Calculated properties

Crystal & Symmetry & Case & Functional & Remark & Result \\
\hline
orthorhombic Ni$_{3}$Sb$_{2}$ & Ibam & biaxial ε$_{∥}$ = +2%, (001) plane & SevenNet-0 (machine-learned potential) & - & strain energy per atom 5.161 meV atom⁻¹; mean in-plane stress (negative in compression) 2.508 GPa \\
Föppl-structure LiO & - & -0.75% strain applied along the [1$\bar{1}$00] axis & MACE-MPA-0 (machine-learned potential) & - & strain energy per atom 0.213 meV atom⁻¹; uniaxial stress σ (positive in tension) -1.051 GPa \\
trigonal SrRuFeO$_{6}$ & P$\bar{3}$1c & biaxial ε$_{∥}$ = -3%, (0001) plane & HSE & doubtful: two programs disagree under PBEsol & strain energy per atom 20.32 meV atom⁻¹ \\
Pb3Sn2SSe4 & R3m & -4.5% biaxial strain in the (0001) plane & MACE-MPA-0 (machine-learned potential) & - & strain energy per atom 20.64 meV atom⁻¹; mean in-plane stress (negative in compression) -2.590 GPa \\